| Crystal | System | Theory | Remark | ¹⁷O quadrupole coupling C_Q (eQV_zz/h) [MHz] |
|---|---|---|---|---|
| InGaZnO₄ (amorphous) | O atom (bonded to 1 In, 1 Ga and 2 Zn; 2.64 Å from the defect) at an O vacancy (charge +2; the missing O was bonded to 1 In and 2 Ga; nearest metals In at 2.1 Å, Ga at 2.6 Å, Ga at 2.7 Å, Ga at 2.8 Å and Zn at 3.0 Å) | HSE06 on r2SCAN geometries | such values missed their lab check; a learned potential made the glass; includes a lasting rearrangement of the glass | 2.40 |